At the level of a mean-field microkinetic model on RPBE//rev-vdW-DF2 (worse than guessing on published processes), thermal ALD of NiAl on Al/Ni-terminated NiAl(110) from Ni(CO)4, then AlH3(N(CH3)3) (doses: 10 Pa for 2 s then 100 Pa for 10 s, with 5 s purges) (remark: this model missed its lab check; growth from the precursor alone may be false; the model has no sink for the precursor's carbon, so any that stays limits growth; unlimited, CVD-like growth from an endless supply of gas, off the film's composition, with solid C favoured; the co-reactant alone keeps depositing its own metal) shows a net per-cycle Al growth at 100 °C of 460000 atoms/nm² and a net per-cycle Ni growth at 100 °C of 52 atoms/nm².
At the level of a mean-field microkinetic model on rev-vdW-DF2 (worse than guessing on published processes), thermal ALD of CuAl on Al/Cu-terminated η2-CuAl(001) (axes b < c < a) from Cu(dmap)2, then Al(CH3)3, then H2 (doses: 10 Pa for 2 s then 100 Pa for 10 s then 100 Pa for 10 s, with 5 s purges, dmap: 1-dimethylamino-2-propoxide) (remark: this model missed its lab check; growth from the precursor alone may be false; the precursor already loosens a ligand as it lands; the model has no sink for the precursor's carbon, so any that stays limits growth; saturation is unsure, as dense layers rebuild the surface; self-limited growth, off the film's composition, with solid C favoured) shows a net per-cycle Al growth at 100 °C of 0.00 atoms/nm² and a net per-cycle Cu growth at 100 °C of 0.44 atoms/nm².
According to a mean-field microkinetic model on RPBE//rev-vdW-DF2 (worse than guessing on published processes), thermal ALD of CuAl2 on Al/Cu-terminated θ-CuAl2(101) from [Cu(Me-amd)]2, then Al(C2H5)3 (doses: 10 Pa for 2 s then 100 Pa for 10 s, with 5 s purges, Me-amd: N,N'-dimethylacetamidinate) (remark: this model missed its lab check; growth from the precursor alone may be false; the precursor already loosens a ligand as it lands; the model has no sink for the precursor's carbon, so any that stays limits growth; saturation is unsure, as dense layers rebuild the surface; unlimited, CVD-like growth from an endless supply of gas, off the film's composition, with solid C favoured) has a net per-cycle Al growth at 400 °C of 9.1 atoms/nm² and a net per-cycle Cu growth at 400 °C of 100 atoms/nm².
According to a mean-field microkinetic model on optB88-vdW//rev-vdW-DF2 (worse than guessing on published processes), thermal ALD of Al3Ti on Al-terminated Al3Ti(110) from Ti(N(CH3)2)3Cp, then AlI3, then H2 (doses: 10 Pa for 2 s then 100 Pa for 10 s then 100 Pa for 10 s, with 5 s purges) (remark: this model missed its lab check; the model has no sink for the precursor's carbon, so any that stays limits growth; etching, with solid TiC favoured; that may be false, as this functional puts deposition too far uphill; the amount may depend on the film's assumed reach) has a net per-cycle Al growth at 300 °C of -7.8 atoms/nm² and a net per-cycle Ti growth at 300 °C of -2.6 atoms/nm².